DFT results

alpha-HgS, W_Hg, substitution level 1/12 by PET-OMat-S (machine-learned potential) (remark: doubtful: it includes the strain energy of another functional's geometry) -> ΔE_sub 1.94 eV
Cs3MnO3 (space group P1), Rb substituting for Cs (5-fold site), 1 in 12 by r²SCAN -> ΔE_sub 0.03 eV
orthorhombic LaGaO3 (space group Pnma), Ge substituting for O (site 1 of 2), 1 in 24 by PBEsol+D3(BJ) (remark: doubtful: it includes the strain energy of another functional's geometry) -> ΔE_sub 10.54 eV
GeLaSeY (space group R3m), P_Ge, substitution level 1/7 by r²SCAN -> ΔE_sub -1.99 eV
Ga₂NbV₂ (space group P4/mbm), Ti_V, substitution level 1/12 by r²SCAN (remark: doubtful: it includes the strain energy of another functional's geometry) -> ΔE_sub -0.49 eV
HfS₃TeZr (space group P3̄m1), Cl_S (site 3 of 3), substitution level 1/18 by r2SCAN+D3(BJ) -> ΔE_sub -0.04 eV
tetragonal AgInSe₂, Ni_Ag, substitution level 1/8 by r²SCAN -> ΔE_sub 0.50 eV
BaCoOS (space group P2₁/m), Na_Ba, substitution level 1/8 by BEEF-vdW (remark: doubtful: it includes the strain energy of another functional's geometry) -> ΔE_sub 2.79 eV